Q: What does r²SCAN with HSE06 band edges give for the Pd interstitial in silicon carbodiimide nitride (No. 41) (remark: a lower state may be missing; such peaks were too low in GaN)?
A: The emission peak if radiative (electron capture at charge +1) is 2.17 eV.

Q: What does r²SCAN with HSE06 band edges give for B at the P position in ordered In0.25Al0.75P (No. 215) (an ordered alloy) (remark: such peaks were too low in GaN)?
A: The emission peak if radiative (hole capture at charge -2) is 0.99 eV.

Task: estimate the r²SCAN with HSE06 band edges result for the Pd interstitial in hawleyite (cadmium sulfide) (remark: a lower state may be missing; such peaks were too low in GaN).
Answer: emission peak if radiative (electron capture at charge +1) 0.80 eV

Task: estimate the r²SCAN+rVV10 with HSE06 band edges result for Nb at the Al position in ordered AlSb0.5As0.5 (No. 115) (an ordered alloy) (remark: such peaks were too low in GaN).
Answer: emission peak if radiative (electron capture at charge +1) 0.79 eV

Q: What does r²SCAN+rVV10 with HSE06 band edges give for Pb at the Mg position in ordered Mg0.75Cd0.25Te (No. 215) (an ordered alloy) (remark: such peaks were too low in GaN)?
A: The emission peak if radiative (electron capture at charge +1) is 1.60 eV.